Simulation summary

Calculations on MnAl [P4/mmm] (spins up-up-down) with MS-B86bl yield a density of states within about 0.4 eV of the Fermi energy of 0.574 states/eV per atom, a DOS spin polarization near EF of 4.72 % and a highest spin moment of any atom of 3.169 μB. When MnAl (τ, P4/mmm) is measured, the ordered moment is 1.94 μB (for Mn).

Calculations on cubic MnFeRhGe [No. 216] with DFT (PBEsol) yield a C12 of 189.4 GPa, a C44 of 120.8 GPa, a highest spin moment of any atom of 2.995 μB, a Poisson's ratio νH in the Hill approximation of 0.324, an aggregate compressional wave velocity VP of 6.034 km/s and a polycrystalline shear wave velocity of 3.078 km/s.